Formula	Space group	Case	Theory	Remark	Work function [eV]
Mg2Y6C(110) slab	C2/m, monoclinic	11.4 Å slab	PBEsol	-	3.68
NaGaSi	P63/mmc	(11-20) surface, 6.1 Å film	r2SCAN	-	4.33
TiV2Mo	F-43m	(110) surface, 4.3 Å film	PBEsol	-	4.50
Ta2TiSiC4(11-20) slab	P3m1, trigonal	8.2 Å slab	LDA	-	4.23
TaWS2Se2	-	neutral Se vacancy (next to 1 Ta and 2 W) in a sheet, 36-atom cell	HSEsol	doubtful	5.79
LaPd4Sn2(001) slab	P42/mnm, tetragonal	10.6 Å slab	rev-vdW-DF2	-	4.15
Rh2Si(100) slab	Pnma, orthorhombic	8.0 Å slab	PBEsol	-	4.60
Mo5Ir4Rh(110) slab	P4/mmm, tetragonal	7.7 Å slab	BEEF-vdW	-	4.82